Calculated properties

We ran a collision-limit estimate on CCSD(T)//PBE0-D3(BJ) on the gas-phase reaction Ge(NH2)4 → Ge(NH2)3 + NH2 (remark: not checked against measurements) and found that its log10 k_∞ (s⁻¹), upper bound, 200 °C is -22.0, its log10 k_∞ (s⁻¹), upper bound, 300 °C is -14.9 and its log10 k_∞ (s⁻¹), upper bound, 400 °C is -9.8.